r²SCAN with hybrid band edges run on amorphous Ba0.8Nb0.2O1.11N0.12 on 4H-SiC (remark: a learned potential made the glass; this method failed a lab check: barrier for electrons) finished: conduction band offset (barrier for electrons) = -0.295 eV
r²SCAN+rVV10 with HSE06 band edges run on tetragonal BaSrTi2O6(110) [perovskite (100)] with an AlB2-type YSi2(10-10) overlayer (remark: this method failed a lab check: a barrier's change between two metals on one substrate) finished: Ec − EF at the interface = 0.27 eV, EF − Ev at the interface = 3.04 eV
r²SCAN+rVV10 with HSE06 band edges run on cubic GaP(110) with a trigonal Sc2C(01-11) overlayer (remark: this method failed a lab check: a barrier's change between two metals on one substrate) finished: Ec − EF at the interface = 0.67 eV, EF − Ev at the interface = 1.54 eV
r²SCAN+rVV10 with HSE06 band edges run on Pnma Cr3C(001) on Pmc21 AlInN2(010) [wurtzite (10-10)] (remark: this method failed a lab check: a barrier's change between two metals on one substrate) finished: Ec − EF at the interface = 0.38 eV, EF − Ev at the interface = 2.14 eV
r²SCAN with HSE06 band edges run on ScRh3/AlGaN2(000-1) interface (remark: this method failed its lab check) finished: Ec − EF at the interface = 0.78 eV, EF − Ev at the interface = 3.40 eV
r²SCAN+rVV10 with HSE06 band edges run on scheelite-type PbWO4(101) with a Pb(111) overlayer finished: Ec − EF at the interface = 1.78 eV
r²SCAN+rVV10 with HSE06 band edges run on Pt(001) on LaAlO3(10−14) (rhombohedral perovskite structure) finished: Ec − EF at the interface = 2.44 eV
r²SCAN+rVV10 with HSE06 band edges run on tetragonal BaAu2O4(100) with a tetragonal TiH2(101) overlayer (remark: this method failed a lab check: a barrier's change between two metals on one substrate) finished: Ec − EF at the interface = 1.10 eV, EF − Ev at the interface = 1.91 eV